Simulation summary

Compound & Space group & Functional & Total magnetic moment per atom [μ_B/atom] \\
\hline
Tl$_{2}$Cu$_{3}$(SeO$_{3}$)$_{6}$ & #2 & r²SCAN+U & 0.0 \\
BiScNbO6 & P42nm & r²SCAN & 0.0 \\
ScMnAl & #38 & r²SCAN & 0.5 \\
Ti$_{6}$FeRu & #139 & r²SCAN & 0.0 \\
RbNa$_{2}$Np$_{3}$S$_{8}$ & #8 & r²SCAN+rVV10 & 0.6 \\
Ti$_{2}$TaMn$_{3}$ & #123 & r²SCAN & 0.3 \\
CsCoRhS$_{3}$ & #11 & r²SCAN & 0.0 \\
TiCo$_{2}$Cu & #225 & r²SCAN & 0.0 \\